Computed values

Q: What does HSE06 on r2SCAN geometries give for a Ga atom (bonded to 4 O; to 5 O without the defect; 3.42 Å from the defect) at an O vacancy (charge +2; the missing O was bonded to 1 In and 2 Ga; nearest metals Ga at 2.4 Å, In at 2.5 Å, Ga at 3.4 Å, In at 3.4 Å and Ga at 3.4 Å) in amorphous 2:3:1 indium-gallium-zinc oxide (remark: such values missed their lab check; a learned potential made the glass; includes a lasting rearrangement of the glass; the sign means little, as η is near 1)?
A: The quadrupole coupling C_Q of ⁷¹Ga is -12.0 MHz.

Task: estimate the HSE06 on r2SCAN geometries result for a Ga atom (bonded to 4 O; 3.72 Å from the defect) at an O vacancy (charge 0; the missing O was bonded to 2 In and 1 Ga; nearest metals In at 1.5 Å, In at 1.8 Å, Ga at 2.2 Å, In at 3.6 Å and Ga at 3.7 Å) in amorphous In-Ga-Zn oxide (In:Ga:Zn = 3:2:1) (remark: such values missed their lab check; a learned potential made the glass; the structure isn't a minimum in HSE06).
Answer: quadrupole coupling C_Q of ⁷¹Ga -7.9 MHz

Q: What does r2SCAN meta-GGA give for a Ga atom (bonded to 4 O; 3.18 Å from the defect) at an O vacancy holding two H (charge +2; as one H on metal and a hydroxyl; the missing O was bonded to 2 Ga and 1 Zn; nearest metals Ga at 1.8 Å, Ga at 1.9 Å, Zn at 3.2 Å, Ga at 3.4 Å and Ga at 3.5 Å) in a-Ga-Zn-O (cation ratio Ga:Zn = 2:1) (remark: such values missed their lab check; a learned potential made the glass)?
A: The quadrupole coupling C_Q of ⁷¹Ga is 22.9 MHz and the field-gradient asymmetry η is 0.26.

Q: What does LAK on r2SCAN geometries give for a Ga atom (bonded to 5 O at 1.83 to 2.17 Å) (the lower in coupling of 2 such) in amorphous In-Ga-Zn oxide (In:Ga:Zn = 1:4:1) (defect-free, quenched sample 7) (remark: such values missed their lab check; a learned potential made the glass)?
A: The quadrupole coupling C_Q of ⁷¹Ga is 18.0 MHz.

Q: What does LAK on r2SCAN geometries give for a Ga atom (bonded to 4 O at 1.82 to 1.87 Å) (the lower in coupling of 2 such) in a-Ga-Zn-O (cation ratio Ga:Zn = 5:1) (melt-quench model no. 5, without defects) (remark: such values missed their lab check; a learned potential made the glass)?
A: The quadrupole coupling C_Q of ⁷¹Ga is 10.3 MHz.

Q: What does r2SCAN meta-GGA give for a Ga atom (bonded to 6 O; 3.86 Å from the defect) at an O vacancy (charge 0; the missing O was bonded to 2 In and 1 Ga; nearest metals In at 1.6 Å, Ga at 1.8 Å, In at 2.7 Å, Ga at 3.0 Å and Ga at 3.3 Å) in amorphous In-Ga oxide (In:Ga = 1:2) (remark: such values missed their lab check; a learned potential made the glass)?
A: The quadrupole coupling C_Q of ⁷¹Ga is 14.9 MHz and the field-gradient asymmetry η is 0.17.

Task: estimate the LAK on r2SCAN geometries result for a Ga atom (bonded to 5 O at 1.90 to 2.00 Å) in a-In-Ga-O (cation ratio In:Ga = 1:5) (melt-quench model no. 5, without defects) (remark: such values missed their lab check; a learned potential made the glass).
Answer: quadrupole coupling C_Q of ⁷¹Ga -12.9 MHz

Q: What does r2SCAN with semicore states give for a Ga atom (bonded to 4 O at 1.84 to 1.91 Å) (the higher in coupling of 2 such) in amorphous 1:2:1 indium-gallium-zinc oxide (melt-quench model no. 6, without defects) (remark: such values missed their lab check; a learned potential made the glass)?
A: The quadrupole coupling C_Q of ⁷¹Ga is 35.8 MHz.

Task: estimate the HSE06 on r2SCAN geometries result for a Ga atom (bonded to 4 O; 3.90 Å from the defect) at an O vacancy holding one H (charge -1; as H on metal; the missing O was bonded to 1 In, 1 Ga and 2 Zn; nearest metals Zn at 1.6 Å, Zn at 1.8 Å, Ga at 2.2 Å, In at 2.3 Å and Zn at 2.6 Å) in amorphous 1:3:6 indium-gallium-zinc oxide (remark: such values missed their lab check; a learned potential made the glass; it may ionize in a larger cell; metals trap two of the electrons, and in HSE06 such forms are almost never as stable as charge +1).
Answer: quadrupole coupling C_Q of ⁷¹Ga -8.2 MHz

Q: What does r2SCAN meta-GGA give for a Ga atom (bonded to 4 O; 3.42 Å from the defect) at an O vacancy holding one H (charge +1; as H on metal; the missing O was bonded to 1 In and 2 Zn; nearest metals Zn at 1.9 Å, Zn at 2.0 Å, In at 2.1 Å, In at 3.3 Å and Ga at 3.4 Å) in amorphous 3:1:2 indium-gallium-zinc oxide (remark: such values missed their lab check; a learned potential made the glass)?
A: The quadrupole coupling C_Q of ⁷¹Ga is 21.3 MHz and the field-gradient asymmetry η is 0.26.

Task: estimate the LAK on r2SCAN geometries result for a Ga atom (bonded to 4 O and 1 H; to 4 O without the defect; 1.70 Å from the defect) at an O vacancy holding one H (charge +1; as H on metal; the missing O was bonded to 3 Ga; nearest metals Ga at 1.7 Å, Ga at 2.1 Å, Ga at 2.3 Å, Ga at 3.3 Å and Ga at 3.3 Å) in Ga₂O₃ (amorphous) (remark: such values missed their lab check; a learned potential made the glass).
Answer: quadrupole coupling C_Q of ⁷¹Ga 15.4 MHz

Q: What does r2SCAN meta-GGA give for a Ga atom (with a share of the trapped electrons; neighbours O at 1.93, 1.93 and 1.96 Å; nearest metal Zn at 2.38 Å; 4.32 Å from the defect) at interstitial H (charge -1; as a hydroxyl; nearest metals Ga at 2.3 Å, Zn at 2.4 Å, Zn at 2.6 Å, Zn at 2.7 Å and Zn at 2.9 Å) in a-Ga-Zn-O (cation ratio Ga:Zn = 1:1) (remark: such values missed their lab check; a learned potential made the glass; metals trap two of the electrons)?
A: The quadrupole coupling C_Q of ⁷¹Ga is -25.5 MHz and the field-gradient asymmetry η is 0.72.

Q: What does LAK on r2SCAN geometries give for a Ga atom (bonded to 4 O; 2.92 Å from the defect) at an O vacancy with one H 3.2 Å away (charge -1; as H on metal; the missing O was bonded to 1 In and 2 Ga; the metals nearest to the vacant site are In at 1.7 Å, Ga at 1.7 Å, Ga at 2.2 Å, Ga at 2.6 Å and Ga at 3.5 Å) in a-In-Ga-O (cation ratio In:Ga = 1:1) (remark: such values missed their lab check; a learned potential made the glass; metals trap two of the electrons, and in HSE06 such forms are almost never as stable as charge +1; includes a lasting rearrangement of the glass)?
A: The quadrupole coupling C_Q of ⁷¹Ga is 10.0 MHz.

Task: estimate the r2SCAN meta-GGA result for a Ga atom (bonded to 5 O; 3.72 Å from the defect) at interstitial H (charge -1; as a hydroxyl; nearest metals Zn at 2.4 Å, Zn at 2.5 Å, Zn at 2.6 Å, Zn at 2.7 Å and In at 2.8 Å) in amorphous 1:1:2 indium-gallium-zinc oxide (remark: such values missed their lab check; a learned potential made the glass; it may ionize in a larger cell; metals trap two of the electrons, and in HSE06 such forms are almost never as stable as charge +1).
Answer: quadrupole coupling C_Q of ⁷¹Ga -18.9 MHz and field-gradient asymmetry η 0.65

Task: estimate the LAK on r2SCAN geometries result for a Ga atom (bonded to 5 O; 2.48 Å from the defect) at interstitial H (charge +1; as a hydroxyl; nearest metals Ga at 2.5 Å, In at 2.7 Å, Ga at 2.9 Å, In at 3.1 Å and Zn at 3.1 Å) in amorphous InGaZnO4 (cooled at 3 K/ps) (remark: such values missed their lab check; a learned potential made the glass).
Answer: quadrupole coupling C_Q of ⁷¹Ga 11.3 MHz

Q: What does HSE06 on r2SCAN geometries give for a Ga atom (bonded to 4 O; 3.44 Å from the defect) at an O vacancy (charge +2; the missing O was bonded to 2 In and 1 Zn; nearest metals Zn at 2.4 Å, Zn at 2.6 Å, In at 2.7 Å, In at 3.0 Å and In at 3.1 Å) in amorphous 2:1:3 indium-gallium-zinc oxide (remark: such values missed their lab check; a learned potential made the glass)?
A: The quadrupole coupling C_Q of ⁷¹Ga is 21.3 MHz.

Q: What does HSE06 on r2SCAN geometries give for a Ga atom (bonded to 4 O; to 5 O without the defect; 2.43 Å from the defect) at interstitial H (charge -1; as a hydroxyl; nearest metals Ga at 2.4 Å, In at 2.5 Å, In at 2.6 Å, In at 2.6 Å and In at 2.9 Å) in a-In-Ga-O (cation ratio In:Ga = 2:1) (remark: such values missed their lab check; a learned potential made the glass; it may ionize in a larger cell; metals trap two of the electrons, and in HSE06 such forms are almost never as stable as charge +1)?
A: The quadrupole coupling C_Q of ⁷¹Ga is -23.8 MHz.

Task: estimate the r2SCAN meta-GGA result for a Ga atom (bonded to 4 O; 2.85 Å from the defect) at an O vacancy holding one H (charge -1; as H on metal; the missing O was bonded to 3 In and 1 Zn; nearest metals In at 2.0 Å, Zn at 2.2 Å, In at 2.3 Å, In at 2.3 Å and Ga at 3.0 Å) in amorphous 3:1:1 indium-gallium-zinc oxide (remark: such values missed their lab check; a learned potential made the glass; it may ionize in a larger cell; metals trap two of the electrons, and in HSE06 such forms are almost never as stable as charge +1; includes a lasting rearrangement of the glass).
Answer: quadrupole coupling C_Q of ⁷¹Ga 17.5 MHz and field-gradient asymmetry η 0.85

Task: estimate the LAK on r2SCAN geometries result for a Ga atom (bonded to 5 O; 3.71 Å from the defect) at an O vacancy holding one H (charge -1; as H on metal; the missing O was bonded to 2 In and 2 Zn; nearest metals In at 1.7 Å, In at 2.1 Å, Zn at 2.3 Å, Zn at 2.3 Å and In at 3.2 Å) in amorphous In-Ga-Zn oxide (In:Ga:Zn = 4:2:3) (remark: such values missed their lab check; a learned potential made the glass; metals trap two of the electrons, and in HSE06 such forms are almost never as stable as charge +1).
Answer: quadrupole coupling C_Q of ⁷¹Ga 17.0 MHz

Task: estimate the r2SCAN meta-GGA result for a Ga atom (with a share of the trapped electrons; neighbours O at 1.88, 1.94, 1.96 and 2.11 Å; nearest metal Ga at 2.56 Å; 1.87 Å from the defect) at an O vacancy holding one H (charge -1; as H on metal; the missing O was bonded to 3 Ga; nearest metals Ga at 1.5 Å, Ga at 1.9 Å, Ga at 2.0 Å, Zn at 2.5 Å and Zn at 3.4 Å) in a-Ga-Zn-O (cation ratio Ga:Zn = 1:2) (remark: such values missed their lab check; a learned potential made the glass; it may ionize in a larger cell; metals trap two of the electrons, and in HSE06 such forms are almost never as stable as charge +1).
Answer: quadrupole coupling C_Q of ⁷¹Ga -13.8 MHz and field-gradient asymmetry η 0.88

Task: estimate the r2SCAN meta-GGA result for a Ga atom (bonded to 4 O; 3.96 Å from the defect) at interstitial H (charge -1; as a hydroxyl; nearest metals Zn at 2.6 Å, Zn at 2.7 Å, In at 2.7 Å, Ga at 3.0 Å and Zn at 3.2 Å) in amorphous 2:1:2 indium-gallium-zinc oxide (remark: such values missed their lab check; a learned potential made the glass; it may ionize in a larger cell; metals trap two of the electrons, and in HSE06 such forms are almost never as stable as charge +1; includes a lasting rearrangement of the glass).
Answer: quadrupole coupling C_Q of ⁷¹Ga 28.4 MHz and field-gradient asymmetry η 0.16

Task: estimate the r2SCAN with semicore states result for a Ga atom (bonded to 4 O at 1.81 to 1.88 Å) in a-In-Ga-O (cation ratio In:Ga = 3:1) (melt-quench model no. 5, without defects) (remark: such values missed their lab check; a learned potential made the glass).
Answer: quadrupole coupling C_Q of ⁷¹Ga 15.3 MHz

Task: estimate the r2SCAN meta-GGA result for a Ga atom (bonded to 5 O; 3.62 Å from the defect) at an O vacancy holding one H (charge +1; as H on metal; the missing O was bonded to 3 In; nearest metals In at 2.1 Å, In at 2.3 Å, In at 2.5 Å, In at 3.1 Å and In at 3.2 Å) in amorphous 4:1:1 indium-gallium-zinc oxide (remark: such values missed their lab check; a learned potential made the glass).
Answer: quadrupole coupling C_Q of ⁷¹Ga -15.1 MHz and field-gradient asymmetry η 0.82

Task: estimate the HSE06 on r2SCAN geometries result for a Ga atom (bonded to 4 O; 3.65 Å from the defect) at an O vacancy (charge 0; the missing O was bonded to 2 Ga and 2 Zn; nearest metals Zn at 1.5 Å, Ga at 1.5 Å, Zn at 2.3 Å, Ga at 2.3 Å and Ga at 3.5 Å) in amorphous 1:3:2 indium-gallium-zinc oxide (remark: such values missed their lab check; a learned potential made the glass).
Answer: quadrupole coupling C_Q of ⁷¹Ga -15.9 MHz